r²SCAN+rVV10 run on amorphous SiBCN with 8% H (modelled as Si28B24N54C8H10), reaction B-N + HF → B-F + H-N of one molecule with one B-N bond, at one 1.46 Å bond picked as typical, with the attacked B bonded to 3 N, and the leaving N to 1 B and 2 Si at angles of 81° and 83° to the bond, in the product (remark: the glass is a bond-switching model; other bonds change too) finished: distance from the attacked B to the leaving N = 2.86 Å, distance from the attacked B to the molecule's F = 1.36 Å, distance from the molecule's F to the transferred H = 4.22 Å, distance from the leaving N to the transferred H = 1.01 Å